Computed values

According to r²SCAN, In6GaAlN8 [P3m1] (-1.2% biaxial strain in the (0001) plane) has a strain normal to the (0001) plane of 0.816 %.

According to HSE, CdGa₄Sb₄Se [R3m, #160] (+0.8% isotropic strain within the (0001) plane) has a strain normal to the (0001) plane of -0.383 %.

At the r²SCAN level, D019 Ti3Sn [P63/mmc] (-1% biaxial strain in the (0001) plane) shows a strain normal to the (0001) plane of 0.604 %.

At the HSE06+D3 level, LaZnGeI [R-3m] (+1.2% biaxial strain in the (0001) plane) shows a strain normal to the (0001) plane of -0.687 %.

At the HSE level, Ga₂B₂P₃Sb [R3m, #160] (+1.5% isotropic strain within the (0001) plane) shows a strain normal to the (0001) plane of -0.512 %.

At the r²SCAN level, D019 V₃Sn (-1% isotropic strain within the (0001) plane) shows a strain normal to the (0001) plane of 0.721 %.

At the HSE level, LuBiC₃N₆ [R3, #146] (-1% isotropic strain within the (0001) plane) shows a strain normal to the (0001) plane of 0.604 %.

According to r2SCAN+D3(BJ), InB₇P₆As₂ [P3m1, #156] (-0.8% isotropic strain within the (0001) plane) has a strain normal to the (0001) plane of 0.108 %.

According to HSE06+D3, ordered W₀.₂₅Mo₀.₇₅Se₂ [P6̄m2, #187] (-3% isotropic strain within the (0001) plane) has a strain normal to the (0001) plane of 1.163 %.

At the r²SCAN level, CoNiV₂Sb₄ [P3̄m1, #164] (+0.75% isotropic strain within the (0001) plane) shows a strain normal to the (0001) plane of -0.747 %.

According to r²SCAN, Ga6NP5 [P3m1] (-0.5% biaxial strain in the (0001) plane) has a strain normal to the (0001) plane of 0.233 %.

According to r²SCAN, InAlB₂P₄ [P3m1, #156] (-3% isotropic strain within the (0001) plane) has a strain normal to the (0001) plane of 1.020 %.

At the r²SCAN level, VCo₃ [P6₃/mmc, #194] (+3% isotropic strain within the (0001) plane) shows a strain normal to the (0001) plane of -1.479 %.

At the rev-vdW-DF2 level, Ac₂SiI₂ [P3̄m1, #164] (+1% isotropic strain within the (0001) plane) shows a strain normal to the (0001) plane of -0.882 %.

At the r²SCAN level, In₃NP₂ [P3m1, #156] (-0.8% isotropic strain within the (0001) plane) shows a strain normal to the (0001) plane of 0.468 %.

According to r²SCAN, LaHgSbS [R3̄m, #166] (-3.6% isotropic strain within the (0001) plane) has a strain normal to the (0001) plane of 2.680 %.

At the GGA-PBEsol level, ZnSiO₃ [R32, #155] (-0.5% isotropic strain within the (0001) plane) shows a strain normal to the (0001) plane of 0.279 %.

At the r²SCAN level, W₂Ru₅ [R3̄m, #166] (+1.2% isotropic strain within the (0001) plane) shows a strain normal to the (0001) plane of -0.754 %.

At the r²SCAN level, HgCdSTe [R3m] (-1% biaxial strain in the (0001) plane) shows a strain normal to the (0001) plane of 0.854 %.

At the r²SCAN level, Pb₃CdSnTe₅ [R3m, #160] (-0.8% isotropic strain within the (0001) plane) shows a strain normal to the (0001) plane of 0.809 %.

According to r2SCAN+rVV10, MnSe [P3̄m1, #164] (+2% isotropic strain within the (0001) plane) has a strain normal to the (0001) plane of -1.891 %.

At the r²SCAN level, TiBi₂FeO₆ [R3̄, #148] (+1.5% isotropic strain within the (0001) plane) shows a strain normal to the (0001) plane of -0.789 %.

According to r2SCAN+D3(BJ), Zr2Pt2Se5Te3 [P3m1] (+1.2% biaxial strain in the (0001) plane) has a strain normal to the (0001) plane of -1.185 %.

According to r²SCAN, Zr₆FeGaSn [P6̄, #174] (-3% isotropic strain within the (0001) plane) has a strain normal to the (0001) plane of 4.114 %.

At the GGA-PBEsol level, AgCo₄Ni₃ [P3m1, #156] (-0.75% isotropic strain within the (0001) plane) shows a strain normal to the (0001) plane of 0.463 %.

According to r2SCAN+D3(BJ), AsP₃ [R3m, #160] (-0.75% isotropic strain within the (0001) plane) has a strain normal to the (0001) plane of 10.36 %.

According to r²SCAN, Ga [R-3m] (-0.75% biaxial strain in the (0001) plane) has a strain normal to the (0001) plane of 0.310 %.

According to r2SCAN+D3(BJ), NbW₃S₃Se₅ [P3m1, #156] (-2% isotropic strain within the (0001) plane) has a strain normal to the (0001) plane of 0.809 %.

At the r²SCAN level, ordered Sn₀.₆Ge₀.₁Si₀.₃ [R3m, #160] (-1.5% isotropic strain within the (0001) plane) shows a strain normal to the (0001) plane of 0.744 %.

According to r2SCAN+D3(BJ), SnPt₃Te₈ [P3̄m1, #164] (+2% isotropic strain within the (0001) plane) has a strain normal to the (0001) plane of -2.393 %.

According to GGA-PBEsol, AlBN₂ [P3m1, #156] (+0.75% isotropic strain within the (0001) plane) has a strain normal to the (0001) plane of -0.272 %.

According to GGA-PBEsol, UCuSn [P6₃/mmc, #194] (+3% isotropic strain within the (0001) plane) has a strain normal to the (0001) plane of -2.539 %.